Simulation summary

| Compound | Symmetry | Functional | Remark | Result |
|---|---|---|---|---|
| CrGaSe3 | P31c, trigonal | r2SCAN+rVV10 | - | formation energy -0.75 eV per atom |
| Ho2SiO4Te | Pbcm, orthorhombic | HSE06 | 4f levels left out | calculated band gap Eg 2.77 eV |